{"compound": "Hf2Ag", "space_group": "I4/mmm", "method": "LDA", "lowest optical phonon at the zone centre (negative if imaginary) [cm⁻¹]": 111.4}
{"compound": "tetragonal BaAl₂HfO₆", "space_group": "#123", "method": "PBEsol", "lowest optical phonon at the zone centre (negative if imaginary) [cm⁻¹]": -219.0}
{"compound": "Pb3Si3C2", "space_group": "P3m1", "method": "PET-OMAD-S (machine-learned potential)", "lowest optical phonon at the zone centre (negative if imaginary) [cm⁻¹]": -297.3}
{"compound": "Li5Cl4Br", "space_group": "I4/mmm", "method": "r²SCAN+rVV10", "lowest optical phonon at the zone centre (negative if imaginary) [cm⁻¹]": 67.07}
{"compound": "wurtzite MgTe", "system": "at p = 1.5 GPa", "method": "PBE", "lowest optical phonon at the zone centre (negative if imaginary) [cm⁻¹]": 36.00, "mean electronic relative permittivity": 5.507}
{"compound": "hexagonal GaAl₅N₆", "space_group": "#187", "method": "PET-OMat-S (machine-learned potential)", "lowest optical phonon at the zone centre (negative if imaginary) [cm⁻¹]": -143.1}
{"compound": "monoclinic SnSi₅Ge₆", "space_group": "#5", "system": "under biaxial strain of +2% in the (010) plane, other dimensions fixed", "method": "GFN1-xTB (tight binding)", "lowest optical phonon at the zone centre (negative if imaginary) [cm⁻¹]": 62.36}
{"compound": "hcp Ni", "space_group": "P63/mmc", "method": "SevenNet-l3i5 (machine-learned potential)", "lowest optical phonon at the zone centre (negative if imaginary) [cm⁻¹]": 141.8}